Computed values

Q: What does r²SCAN on HSE06 geometries give for a Si–Ge defect pair (Si_N–Ge_Si) in β-trisilicon tetranitride (space group P6_3/m) (charge +2, spin 1/2, on the N site with 3 Si at a mean 1.74 Å, about Cs symmetry)?
A: The sum of Ge atomic spin populations is 0.28 electrons, the sum of N atomic spin populations is 0.35 electrons and the sum of Si atomic spin populations is 0.37 electrons.

Task: estimate the HSE06 result for Ge on La's site next to interstitial H in hexagonal La2O3 (space group P-3m1) (charge +1, spin 1/2, about Cs symmetry) (remark: this charge is never the stable one).
Answer: sum of Ge atomic spin populations 0.34 electrons, sum of H atomic spin populations 0.10 electrons, sum of La atomic spin populations 0.05 electrons and sum of O atomic spin populations 0.50 electrons

Q: What does DD-PBE0 on HSE06 geometries give for substitutional W in germanium (at the measured lattice, charge 0, spin 1, about Td symmetry)?
A: The sum of Ge atomic spin populations is 0.40 electrons and the sum of W atomic spin populations is 1.60 electrons.